Simulation summary

Task: estimate the r²SCAN result for tetragonal FeCoIr [I4mm].
Answer: local magnetic moment on Fe 3.15 μB, local magnetic moment on Co 2.10 μB and local magnetic moment on Ir 0.80 μB

Q: What does r2SCAN+U give for tetragonal Rb2LiNiF6 [I4/mmm]?
A: The local magnetic moment on Ni is 0.93 μB.

Task: estimate the r²SCAN result for La5Rh2Bi [I4/mcm].
Answer: local magnetic moment on Rh 0.03 μB

Q: What does r2SCAN+rVV10 give for monoclinic CsNpSnSe3 [P2_1/m]?
A: The local magnetic moment on Np is 3.72 μB.

Task: estimate the r2SCAN+U result for KTlUCl6 [P-31c].
Answer: local magnetic moment on U 1.89 μB

Task: estimate the r2SCAN+U result for orthorhombic MnP4O12 [Pbcn].
Answer: local magnetic moment on Mn 2.57 μB

Q: What does r²SCAN give for TiFe6Al [P4/mmm]?
A: The local magnetic moment on Ti is -0.93 μB and the local magnetic moment on Al is -0.16 μB.

Q: What does r²SCAN give for tetragonal Sc4TiAl3 [P4/mmm]?
A: The local magnetic moment on Sc is 0.22 μB and the local magnetic moment on Ti is 1.76 μB.

Task: estimate the r²SCAN result for cubic Cr3GaC [Pm-3m].
Answer: local magnetic moment on Cr 2.11 μB, local magnetic moment on Ga -0.22 μB and local magnetic moment on C -0.24 μB

Task: estimate the r²SCAN result for La2NiRh4Sb3 [P-4m2].
Answer: local magnetic moment on Ni 0.75 μB

Task: estimate the r²SCAN result for V2Mn2Ga [I4mm].
Answer: local magnetic moment on Ga -0.05 μB

Task: estimate the r2SCAN+U result for tetragonal CuFeTeO6 [P4_2nm].
Answer: local magnetic moment on Cu -1.01 μB and local magnetic moment on Fe 3.94 μB

Task: estimate the r2SCAN+U result for monoclinic Cs2UCl7 [C2/c].
Answer: local magnetic moment on U 1.09 μB

Task: estimate the r²SCAN result for monoclinic FePt3Ga [C2/c].
Answer: local magnetic moment on Fe 3.38 μB

Q: What does r2SCAN+U give for monoclinic LaCeBr5 [P2_1/m]?
A: The local magnetic moment on La is 0.16 μB and the local magnetic moment on Ce is 1.25 μB.

Task: estimate the r²SCAN result for monoclinic RaPu(PO4)2 [C2/c].
Answer: local magnetic moment on Pu 3.65 μB